Computed values

compound, case, functional, remark, result
gaseous Ru(NH2)3⁺, "singlet, cation of: triamidoruthenium", ωB97X-D3(BJ), a ground state's spin is unsure, Hirshfeld charge on the Ru atom 0.71 e; least positive Hirshfeld charge on one amido ligand 0.08 e; most positive Hirshfeld charge on one amido ligand 0.13 e
gaseous Ru(OH)⁻, "quintet, anion of: hydroxoruthenium", ωB97X-D3(BJ), a ground state's spin is unsure, Hirshfeld charge on the Ru atom -0.56 e; Hirshfeld charge on the hydroxo ligand -0.44 e; Hirshfeld spin population on the Ru atom 3.80; Hirshfeld spin population on the hydroxo ligand 0.20
gaseous RuHCl2, name: dichlorohydridoruthenium, ωB97X-D3(BJ), -, Hirshfeld charge on the Ru atom 0.49 e; Hirshfeld charge on the H atom -0.03 e; Hirshfeld charge on each Cl atom -0.23 e; Hirshfeld spin population on the Ru atom 2.52; Hirshfeld spin population on the H atom -0.02; Hirshfeld spin population on each Cl atom 0.25
gaseous Ru(CO)(PH3)⁻, "doublet, anion of: carbonyl(phosphine)ruthenium", ωB97X-D3(BJ), -, Hirshfeld charge on the Ru atom -0.36 e; Hirshfeld charge on the carbonyl ligand -0.45 e; Hirshfeld charge on the phosphine ligand -0.19 e; Hirshfeld spin population on the Ru atom 1.06; Hirshfeld spin population on the carbonyl ligand -0.07; Hirshfeld spin population on the phosphine ligand 0.01
gaseous RuF2, name: ruthenium difluoride, ωB97X-D3(BJ), -, Hirshfeld charge on the Ru atom 0.67 e; Hirshfeld charge on each F atom -0.33 e; Hirshfeld spin population on the Ru atom 3.58; Hirshfeld spin population on each F atom 0.21
gaseous Ru(acac)3⁻, "singlet, anion of: tris(acetylacetonato)ruthenium", ωB97X-D3(BJ), -, Hirshfeld charge on the Ru atom 0.43 e; Hirshfeld charge on each acetylacetonato ligand -0.48 e
gaseous RuBr(CO)2⁻, "singlet, anion of: bromodicarbonylruthenium", ωB97X-D3(BJ), -, Hirshfeld charge on the Ru atom 0.02 e; Hirshfeld charge on the Br atom -0.45 e; Hirshfeld charge on each carbonyl ligand -0.28 e
gaseous Ru(acac)2, name: bis(acetylacetonato)ruthenium, ωB97X-D3(BJ), -, Hirshfeld charge on the Ru atom 0.45 e; Hirshfeld charge on each acetylacetonato ligand -0.23 e; Hirshfeld spin population on the Ru atom 1.84; Hirshfeld spin population on each acetylacetonato ligand 0.08
gaseous Ru(acac)2(CO), name: bis(acetylacetonato)(carbonyl)ruthenium, ωB97X-D3(BJ), -, Hirshfeld charge on the Ru atom 0.49 e; Hirshfeld charge on each acetylacetonato ligand -0.21 e; Hirshfeld charge on the carbonyl ligand -0.07 e
gaseous Ru(EtCp)⁺, "singlet, cation of: (ethylcyclopentadienyl)ruthenium", ωB97X-D3(BJ), -, Hirshfeld charge on the Ru atom 0.60 e; Hirshfeld charge on the ethylcyclopentadienyl ligand 0.40 e
gaseous Ru(Me-amd)(CO)⁺, "triplet, cation of: carbonyl(N,N'-dimethylacetamidinato)ruthenium", ωB97X-D3(BJ), -, "Hirshfeld charge on the Ru atom 0.61 e; Hirshfeld charge on the N,N'-dimethylacetamidinato ligand 0.33 e; Hirshfeld charge on the carbonyl ligand 0.06 e; Hirshfeld spin population on the Ru atom 1.64; Hirshfeld spin population on the N,N'-dimethylacetamidinato ligand 0.38; Hirshfeld spin population on the carbonyl ligand -0.01"
gaseous Ru(CO)2(CNMe)⁺, "doublet, cation of: dicarbonyl(methyl isocyanide)ruthenium", ωB97X-D3(BJ), -, Hirshfeld charge on the Ru atom 0.52 e; least positive Hirshfeld charge on one carbonyl ligand 0.07 e; most positive Hirshfeld charge on one carbonyl ligand 0.11 e; Hirshfeld charge on the methyl isocyanide ligand 0.31 e; Hirshfeld spin population on the Ru atom 0.98; lowest Hirshfeld spin population on one carbonyl ligand 0.00